DFT results

[PW91] MgCu2-type W₂Zr, +2.4% uniaxial deformation along [111]: density of states within about 0.2 eV of the Fermi level = 0.467 states/eV per atom, energy relative to the unstrained cell = 8.021 meV/atom, uniaxial stress, positive in tension = 5.817 GPa
[GGA-PBE] Co₂MnPd (space group P4mm): density of states within about 0.2 eV of the Fermi level = 1.220 states/eV per atom, spin polarisation near the Fermi level = -28.51 %, largest spin moment on one atom = 3.414 μB
[GGA-PBE] L10 FeNi: density of states within about 0.2 eV of the Fermi level = 0.632 states/eV per atom, mean Fermi velocity = 4.603 10⁵ m/s, spin polarisation near the Fermi level = -45.15 %, largest spin moment on one atom = 2.649 μB, energy relative to the C2/m structure = -38.31 meV/atom [lab value: Fe0.5Ni0.5 (alloy, Fm-3m): ordered moment 2.54 μB (single crystal, for Fe, 300 K, disordered, neutron scattering)]
[r²SCAN] CW (space group R3m), biaxially strained by -1.2% in the (0001) plane: density of states within about 0.2 eV of the Fermi level = 0.375 states/eV per atom, mean Fermi velocity = 4.767 10⁵ m/s